Calculated properties

rhombohedral AlGa2In4P7 in R3m, neutral In monovacancy (site 4 of 4), 42-atom host supercell, chemical potentials taken from the elemental phases by PBEsol (remark: doubtful) => formation enthalpy 3.84 eV
monoclinic ordered Mg0.125Zn0.875O in C2, neutral O monovacancy (site 1 of 4), 32-atom host supercell, chemical potentials taken from the elemental phases by r2SCAN => formation enthalpy 4.09 eV
tetragonal Zn3GeSb4 in I-42m, neutral Zn self-interstitial, 32-atom host supercell, chemical potentials taken from the elemental phases by PET-OMAD-S (machine-learned potential) => formation enthalpy -0.23 eV
triclinic Na4TiO4 (sodium orthotitanate) in P-1, neutral O monovacancy (site 2 of 4), 36-atom host supercell, chemical potentials taken from the elemental phases by PBEsol => formation enthalpy 5.60 eV
cubic RuMo3 in Pm-3n, neutral Mo monovacancy, supercell of 32 atoms, under ruthenium-rich conditions by PBEsol => formation enthalpy 2.61 eV
tetragonal SnAl4Au3Y2 in P-4m2, neutral antisite Al on the Y sublattice, 40-atom host supercell, chemical potentials taken from the elemental phases by HSE06 (remark: doubtful: it includes the strain energy of another functional's geometry) => formation enthalpy 3.67 eV
IrB3 in P-6m2, neutral B vacancy (6-fold site), 72-atom cell, Ir-rich by vdW-DF-cx (remark: doubtful: it includes the strain energy of another functional's geometry) => formation enthalpy 0.28 eV
trigonal NbTaTi in P3m1, neutral Ta monovacancy, 27-atom host supercell, chemical potentials taken from the elemental phases by SevenNet-0 (machine-learned potential) => formation enthalpy 2.26 eV
tetragonal GaIrZr4 in I422, neutral antisite Zr on the Ir sublattice, 24-atom host supercell, chemical potentials taken from the elemental phases by WC (remark: doubtful: it includes the strain energy of another functional's geometry) => formation enthalpy 2.30 eV
trigonal MnNaRb2H6 in P-3m1, neutral Rb monovacancy, 60-atom host supercell, chemical potentials taken from the elemental phases by PET-OMat-S+D3(BJ) (machine-learned potential) => formation enthalpy 1.22 eV
triclinic Pb6STe5 in P-1, neutral Pb monovacancy (next to 2 S and 4 Te), 24-atom host supercell, chemical potentials taken from the elemental phases by r2SCAN => formation enthalpy 2.15 eV
Ir2HgO6 in P-31m, neutral Ir interstitial, 27-atom cell, from the pure elements by r2SCAN => formation enthalpy 0.36 eV
monoclinic Ga4InAs4Sb in Cm, neutral antisite In on the As sublattice (site 2 of 4), 30-atom host supercell, chemical potentials taken from the elemental phases by LDA => formation enthalpy 2.09 eV
triclinic Zr4CN3 in P-1, neutral Zr monovacancy (site 5 of 5), 32-atom host supercell, chemical potentials taken from the elemental phases by r2SCAN+D3(BJ)-ATM (remark: doubtful: it includes the strain energy of another functional's geometry) => formation enthalpy 3.25 eV
rhombohedral Ti12Zr6O in R-3m, neutral H at an interstitial site, 38-atom host supercell, chemical potentials taken from the elemental phases by HSE06 (remark: doubtful: it includes the strain energy of another functional's geometry) => formation enthalpy -0.53 eV
monoclinic TlWOBr4 in C2/m, neutral O monovacancy, 28-atom host supercell, chemical potentials taken from the elemental phases by r2SCAN+rVV10 (remark: doubtful) => formation enthalpy 5.68 eV
monoclinic TeOSe in P21/m, neutral O monovacancy, 24-atom host supercell, chemical potentials taken from the elemental phases by SevenNet-l3i5 (machine-learned potential) (remark: doubtful: it includes the strain energy of another functional's geometry) => formation enthalpy 1.56 eV
Sr2PtPd3Si4 in C222, neutral N interstitial, 30-atom cell, from the pure elements by r2SCAN+D3(BJ)+SOC (remark: doubtful: it includes the strain energy of another functional's geometry) => formation enthalpy -0.16 eV
AgSeO3, neutral Se-on-Ag antisite in a sheet, 20-atom cell, from the pure elements by BLYP (remark: doubtful: it includes the strain energy of another functional's geometry) => formation enthalpy -1.47 eV
Cd4HgTe5 in I-4m2, neutral Cd vacancy (site 2 of 2), 30-atom cell, from the pure elements by PBEsol => formation enthalpy 2.42 eV
Al4N3P in Cmc21, neutral H interstitial, 48-atom cell, from the pure elements by r2SCAN+D4 (remark: doubtful: it includes the strain energy of another functional's geometry) => formation enthalpy 1.55 eV
monoclinic Zn5HgS3Se3 in Pm, neutral antisite S on the Se sublattice (site 3 of 3), 24-atom host supercell, chemical potentials taken from the elemental phases by r2SCAN => formation enthalpy -0.22 eV
La2ScPt4Ga3 in P-4m2, neutral Sc-on-Pt antisite (site 2 of 3), 30-atom cell, from the pure elements by r2SCAN => formation enthalpy 0.77 eV
RhZn15 in P312, neutral H interstitial, 48-atom cell, Rh-rich by r2SCAN => formation enthalpy 0.78 eV
orthorhombic Cu2LiCsBr4 in I222, neutral Cs self-interstitial, 32-atom host supercell, chemical potentials taken from the elemental phases by TM (remark: doubtful: it includes the strain energy of another functional's geometry) => formation enthalpy -0.26 eV
monoclinic Pd2PtRu3Si3 in Pm, neutral Pt monovacancy, 36-atom host supercell, chemical potentials taken from the elemental phases by r2SCAN => formation enthalpy 1.67 eV
trigonal Al2WTi3C2 in P3m1, neutral C monovacancy (next to 6 Ti), 32-atom host supercell, chemical potentials taken from the elemental phases by mBEEF (remark: doubtful: it includes the strain energy of another functional's geometry) => formation enthalpy 3.00 eV
hexagonal InCuSc in P63/mmc, neutral Cu monovacancy, 36-atom host supercell, chemical potentials taken from the elemental phases by HSE06 (remark: doubtful: it includes the strain energy of another functional's geometry) => formation enthalpy 1.21 eV
triclinic HgCd5S4Te2 in P1, neutral Te monovacancy (next to 3 Cd and 1 Hg), 24-atom host supercell, chemical potentials taken from the elemental phases by r2SCAN => formation enthalpy 1.57 eV
tetragonal PdPt14W in P4/mmm, neutral Pt monovacancy (site 4 of 5), 32-atom host supercell, chemical potentials taken from the elemental phases by PBEsol => formation enthalpy 1.27 eV
tetragonal PdO in P42/mmc, neutral F interstitial, 32-atom cell, O-rich by WC (remark: doubtful: it includes the strain energy of another functional's geometry) => formation enthalpy -0.25 eV
orthorhombic Ir5WTi6 in Cmmm, neutral Ir monovacancy (site 2 of 3), 36-atom host supercell, chemical potentials taken from the elemental phases by LDA (remark: doubtful: it includes the strain energy of another functional's geometry) => formation enthalpy 2.92 eV